* clean InN(0001)-(2×2) with In adatoms, reaction H2(g) → H* + H* (dissociative adsorption; H goes to the In adatom and H to the In rest atom) at an adatom and the nearest rest atom (bare In and bare In), 1.30 nm² supercell: r2SCAN+rVV10 (remark: not checked against measurements; the path was followed in a higher electronic state) reaction energy from separated reactants to product -0.71 eV